{"compound": "CuHgInTe3", "space_group": "Cm", "system": "(20-1) surface", "method": "r2SCAN+rVV10", "γ_surf [J/m2]": 0.42}
{"compound": "Sc6CP2", "space_group": "P21/c", "system": "(100) surface", "method": "DFT-PBEsol", "γ_surf [J/m2]": 1.33}
{"compound": "tetragonal HfCuSiAs", "space_group": "P4/nmm, No. 129", "system": "(113) face", "method": "DFT-r2SCAN", "γ_surf [J/m2]": 1.50}
{"compound": "rhombohedral SrRh₁₂B₆", "space_group": "R3̄m, No. 166", "system": "(101̄1) face", "method": "DFT-r2SCAN", "γ_surf [J/m2]": 2.11}